{"formula": "AlN", "case": "Li-Zn pair (Li_Al–Zn_Al), charge 0, spin 3/2, about Cs symmetry, nucleus: Zn with 4 N at 1.98 to 2.04 Å, part of the defect, 3.78 Å from the atom with the most spin", "xc": "HSE06 hybrid DFT", "quadrupole coupling constant of ⁶⁷Zn [MHz]": 23.3, "EFG asymmetry (Vxx − Vyy)/Vzz": 0.19, "local spin population from Voronoi analysis [electrons]": 0.039, "s-orbital spin population in the atom's PAW sphere [electrons]": -0.007, "p-projected spin magnetization within the atom's PAW sphere [electrons]": 0.015, "d-orbital spin population in the atom's PAW sphere [electrons]": 0.036}
{"formula": "ZnO", "case": "Li-vacancy pair (Li_Zn–Va_O), charge 0, spin 1/2, about Cs symmetry, nucleus: Zn with 3 O at 1.94 to 1.95 Å, with the most spin, mean of 2 alike", "xc": "r2SCAN on HSE06 geometries", "remark": "this charge is never the stable one", "quadrupole coupling constant of ⁶⁷Zn [MHz]": 36.5, "local spin population from Voronoi analysis [electrons]": 0.186}
{"formula": "α-Al2O3", "sg": "#167", "case": "Zn-Zr pair (Zn_Al–Zr_Al), charge +1, spin 1/2, about C1 symmetry, nucleus: Zn with 5 O at 1.88 to 2.23 Å, part of the defect, 2.41 Å from the atom with the most spin", "xc": "r2SCAN on HSE06 geometries", "quadrupole coupling constant of ⁶⁷Zn [MHz]": 32.4, "local spin population from Voronoi analysis [electrons]": 0.041}